- 0.25 ML O(fcc)/Ir(111)-(2×2), surface Ir atom (bonded to 9 Ir, and to Cl of the adsorbate; 1.2 Å below the adsorbate-free surface's top heavy atom; one of 3 alike) beside reacted Si2Cl6 (split into Cl2Si (on Ir and O), Cl3OSi (with O from the slab, on Ir) and Cl (on Ir)), 0.98 nm⁻² coverage: r²SCAN on r²SCAN+rVV10 geometries (remark: other products may be lower) Bader atomic charge q(Ir) in the electronic ground state 0.08 e, Ir Bader charge (core-hole state, incl. hole charge) -0.09 e, range of initial-state Ir 4f7/2 core-level shifts among like atoms (max − min) 0.21 eV